## RuCo2NiSi8 in Pmmm
MACE-MPA-0 (machine-learned potential) results
cell volume per atom: 13.6 Å³/atom